Simulation summary

Compound, Symmetry, System, Method, Remark, E_f [eV/atom]
BaSbSe2F, No. 14, -, r2SCAN+D3(BJ), -, -1.94
K2SnHfSe4, P-1, -, LDA, doubtful: it includes the strain energy of another functional's geometry, -1.07
SnMoS2Se2, No. 6, -, BEEF-vdW, -, -0.38
nickel germanide (Ni8Ge), No. 139, -, r2SCAN, -, -0.08
lead calcium sulfide (PbCa3S4), No. 65, -, r2SCAN, -, -2.00
In4AlSb2As3, No. 160, -, AM05, doubtful: it includes the strain energy of another functional's geometry, -0.15
FeCo7 intermetallic, No. 47, -, BLYP, doubtful: it includes the strain energy of another functional's geometry, 0.03
Co7Cu intermetallic, No. 225, -, revTPSS, doubtful: it includes the strain energy of another functional's geometry, 0.08
hafnium titanium nickel silicide (HfTiNi2Si2), No. 160, -, PBEsol, -, -0.83
calcium copper oxide (CaCu2O3), No. 65, -, LDA, doubtful: it includes the strain energy of another functional's geometry, -1.55
SrPtSn intermetallic, No. 198, -, LDA, -, -0.79
Zr2PdNi3Al2 intermetallic, No. 156, -, PET-OMat-S (machine-learned potential), -, -0.68
C5H8O3, No. 15, -, rVV10, -, -0.52
Al4SnSb2Se, No. 121, -, HSE06, -, -0.29
Sr2Au2Bi, Immm, -, r2SCAN, -, -0.83
Ca2LaIn9 intermetallic, No. 139, "ordered, space group I4/mmm, 56% unlike pairs", MACE-MPA-0 (machine-learned potential), -, -0.38
Y4Sb3S, No. 25, -, BEEF-vdW, -, -1.25
Au5Ag4Sn intermetallic, No. 156, -, r2SCAN+SOC, doubtful: it includes the strain energy of another functional's geometry, 0.08
hafnium vanadium nitride (Hf3V4N7), No. 12, -, r2SCAN+SOC, -, -1.48
rubidium manganese chloride (Rb2MnCl4), No. 139, -, MACE-MPA-0 (machine-learned potential), -, -1.74
hafnium telluride (HfTe2), No. 194, -, HSE06+D3(BJ), -, -0.84
TaZnPd6, P-6m2, -, HSE06, doubtful: it includes the strain energy of another functional's geometry, -0.56
BeTl2GeTe4, No. 121, "ordered, space group I-42m, 33% unlike pairs", vdW-DF2, doubtful: it includes the strain energy of another functional's geometry, -0.15
Ga3Al5N8, P1, P1 order with 58% unlike pairs, LDA, doubtful: it includes the strain energy of another functional's geometry, -1.41
ordered Al4.5In1.5N, No. 164, -, HSE06, -, 0.04
Ca2Zn2GeSn, No. 187, -, SG4, -, -0.50
scandium indium selenide (ScInSe2), No. 160, -, PBEsol, -, -1.17
IrCo8 intermetallic, No. 139, -, HSE06, doubtful: the cell isn't fully relaxed, -0.21
La3Ag2NiGa2Sn, Cm, -, MACE-MPA-0 (machine-learned potential), -, -0.51
Er2SbSe, No. 166, -, PET-OMat-S (machine-learned potential), -, -1.39
Y4PtAl3, Pmm2, -, LDA, doubtful: it includes the strain energy of another functional's geometry, -0.62
lead mercury zinc sulfide (Pb3Hg2Zn3S8), No. 156, -, PET-OMat-S (machine-learned potential), -, -0.42